{"formula": "HfF4 (100)", "case": "reaction Hf(acac)2* + 2 F* → Hf vacancy + HfF2(acac)2(g) at a top Hf atom (originally bonded to 6 F), lateral cell area of 1.52 nm²", "xc": "HSE06-D3(BJ)//r²SCAN+rVV10", "remark": "not checked against measurements; a state may be metastable", "energy required for desorption of the etch product [eV]": 4.04}
{"formula": "glassy AlF3", "case": "reaction Al(Me2amd)2* + F* → Al vacancy + AlF(Me2amd)2(g) (Me2amd = N,N'-dimethylacetamidinate) at a top Al atom (originally bonded to 5 F), lateral cell area of 1.39 nm²", "xc": "rev-vdW-DF2//r²SCAN+rVV10", "remark": "not checked against measurements; one site of one small amorphous model", "energy required for desorption of the etch product [eV]": 3.91}
{"formula": "amorphous Al2O3 with 7.2 F per nm²", "case": "reaction AlCl3* → Al vacancy + AlCl3(g) at a top Al atom (originally bonded to 2 O and 2 F), 1.11 nm² cell", "xc": "RPBE//r²SCAN+rVV10", "remark": "not checked against measurements; a state may be metastable; one patch of a glass that a learned potential made; the surface is metastable, as it has a lower form", "energy required for desorption of the etch product [eV]": 0.66}
{"formula": "amorphous HfO2 with 6.7 F per nm²", "case": "reaction Hf(CH3)2* + 2 F* → Hf vacancy + HfF2(CH3)2(g) at a top Hf atom (originally bonded to 5 F and 1 O), 1.19 nm² cell", "xc": "ωB97M-V//r²SCAN+rVV10", "remark": "not checked against measurements; a state may be metastable; one patch of a glass that a learned potential made; the surface is metastable, as it has a lower form", "energy required for desorption of the etch product [eV]": 4.09}
{"formula": "fluorinated bixbyite In2O3(111) with 3.4 F/nm²", "case": "reaction In(NH3)* + 3 F* → In vacancy + InF3(NH3)(g) at a top In atom (originally bonded to 3 O and 3 F), lateral cell area of 1.78 nm²", "xc": "RPBE//r²SCAN+rVV10", "remark": "not checked against measurements; a state may be metastable", "energy required for desorption of the etch product [eV]": 2.89}
{"formula": "bare (10-10) face of hexagonal wurtzite ZnO", "case": "reaction ZnCl2(CH3CN)* + 2 H* (on O) → Zn vacancy holding 2 H + ZnCl2(CH3CN)(g) at a top Zn atom (originally bonded to 3 O), lateral cell area of 1.34 nm²", "xc": "rev-vdW-DF2//r²SCAN+rVV10", "remark": "not checked against measurements; a state may be metastable", "energy required for desorption of the etch product [eV]": 2.78}